Computed values

r2SCAN run on LiGaSnF6 (space group Pc) finished: ΔEf = -2.76 eV/atom
r2SCAN run on La2Fe3O6(BO3)2 (space group R-3) finished: ΔEf = -2.40 eV/atom
r2SCAN+U run on CoK3F6 (space group P21/c), spin-paired calculation finished: ΔEf = -2.74 eV/atom
r2SCAN run on Zn3Mg3Sb4 (space group P3m1) finished: ΔEf = -0.27 eV/atom
r2SCAN run on Mn2Th2Ge2C (space group C2/m) finished: ΔEf = -0.60 eV/atom
PBE run on MnBi4S7 (space group C2/m) finished: ΔEf = -0.39 eV/atom
r2SCAN+D4 run on Hg3O2I (space group C2/m) finished: ΔEf = -0.35 eV/atom
r2SCAN run on Os3LuB2 (space group P6/mmm) finished: ΔEf = -0.37 eV/atom